Calculated properties

MEAM (force field) predicts that Co₃FeMnNi₃ [P4mm] ((001) in-plane biaxial strain of +1.5%) has an E_strained − E_unstrained of 3.804 meV per atom and an average in-plane stress (σxx + σyy)/2 (tensile > 0) of 3.531 GPa.
GGA-PBE gives Bi₂Ge₂Te₅ [Cm] ((010) in-plane biaxial strain of +1%) an E_strained − E_unstrained of 0.879 meV per atom and an average in-plane stress (σxx + σyy)/2 (tensile > 0) of 0.497 GPa.
GGA-PBE gives an atomically thin sheet of AsSSbTe₂ (in-plane strain: +2%, biaxial) an E_strained − E_unstrained of 6.662 meV per atom and an average in-plane stress (tensile positive) of 1.790 N/m.
PET-OMat-S (machine-learned potential) predicts that MoRh₃Zr₂ [R3̄m] ((0001) in-plane biaxial strain of +1.5%) has an E_strained − E_unstrained of 6.944 meV per atom and an average in-plane stress (σxx + σyy)/2 (tensile > 0) of 4.273 GPa.